HSE06 hybrid DFT run on W2Ir9Pt (No. 123), neutral vacant tungsten site, supercell size: 48 atoms finished: near-Fermi-level density of states (DOS, window half-width ≈ 0.4 eV) = 0.529 states/eV per atom
rVV10 run on Sn2Si3 (Cm) finished: near-Fermi-level density of states (DOS, window half-width ≈ 0.4 eV) = 0.096 states/eV per atom
DFT-LDA run on Ta10W (No. 12) finished: near-Fermi-level density of states (DOS, window half-width ≈ 0.4 eV) = 1.248 states/eV per atom
optPBE-vdW run on TiPt4Pd3Si8 (Pm), neutral Si vacancy (site 2 of 8), 32-atom cell finished: near-Fermi-level density of states (DOS, window half-width ≈ 0.4 eV) = 0.393 states/eV per atom
DFT (PBEsol) run on HfZr3NbN5 (R3m), neutral Zr vacancy (site 1 of 3), 30-atom cell finished: near-Fermi-level density of states (DOS, window half-width ≈ 0.4 eV) = 0.321 states/eV per atom
DFT (PBEsol) run on FeCo5Al6 (Cmmm) finished: near-Fermi-level density of states (DOS, window half-width ≈ 0.4 eV) = 0.447 states/eV per atom
HISS run on Ba2SrIn (No. 99), cesium atom occupying a barium lattice site (12-fold site), 1/16 substitution finished: near-Fermi-level density of states (DOS, window half-width ≈ 0.4 eV) = 0.973 states/eV per atom
r2SCAN+D3(BJ)-ATM run on NbRh3 (Pm-3m), Cu substituting for Rh, 16.7% Cu finished: near-Fermi-level density of states (DOS, window half-width ≈ 0.4 eV) = 0.517 states/eV per atom
DFT (PBEsol) run on Mn4RuCo3 (No. 47), copper atom occupying a cobalt lattice site (site 1 of 2), 1/12 substitution finished: near-Fermi-level density of states (DOS, window half-width ≈ 0.4 eV) = 0.962 states/eV per atom, spin polarization near the Fermi level = 59.02 %, net magnetic moment of the simulation cell (spin only) = 58.7 μ_B, largest on-site spin moment = 2.758 μ_B
r2SCAN meta-GGA run on Hf5Zr2C3N4 (No. 8), bismuth atom occupying a zirconium lattice site (next to 3 C and 3 N), 1/6 substitution finished: near-Fermi-level density of states (DOS, window half-width ≈ 0.4 eV) = 0.219 states/eV per atom
HSE06 hybrid DFT run on YAuSi (No. 194), neutral vacant yttrium site, supercell size: 24 atoms finished: near-Fermi-level density of states (DOS, window half-width ≈ 0.4 eV) = 0.371 states/eV per atom
AM05 run on Ti4WAl2C3 (No. 160), neutral vacant titanium site (site 1 of 4), supercell size: 40 atoms finished: near-Fermi-level density of states (DOS, window half-width ≈ 0.4 eV) = 0.376 states/eV per atom
DFT (PBEsol) run on HfMnPd6 (No. 194), vanadium atom occupying a manganese lattice site, 1/4 substitution finished: near-Fermi-level density of states (DOS, window half-width ≈ 0.4 eV) = 0.590 states/eV per atom, spin polarization near the Fermi level = 24.44 %, net magnetic moment of the simulation cell (spin only) = 12.29 μ_B, largest on-site spin moment = 3.943 μ_B
r2SCAN+SOC run on AuCu2GaTe4 (No. 121), silicon atom occupying a gallium lattice site, 1/4 substitution finished: near-Fermi-level density of states (DOS, window half-width ≈ 0.4 eV) = 0.495 states/eV per atom
optB88-vdW run on Pd5SnSi (P4/mmm), neutral Si vacancy, 28-atom cell finished: near-Fermi-level density of states (DOS, window half-width ≈ 0.4 eV) = 0.415 states/eV per atom
HSE06 hybrid DFT run on CaFe2Si2 (No. 139), germanium atom occupying a silicon lattice site, 1/10 substitution finished: near-Fermi-level density of states (DOS, window half-width ≈ 0.4 eV) = 0.324 states/eV per atom, spin polarization near the Fermi level = 13.94 %, net magnetic moment of the simulation cell (spin only) = 26 μ_B, largest on-site spin moment = 2.910 μ_B